compound & symmetry & case & functional & density of states N(E) averaged over approximately E$_{F}$ ± 0.2 eV [states/eV per atom] & spin polarization near the Fermi level [%] & maximum site-projected spin moment [Bohr magnetons] \\
\hline
Fe$_{2}$Ni$_{3}$Au & #123 & on the lattice of Fe2Ni3Cu & HSE06 & 0.360 & -42.98 & 3.353 \\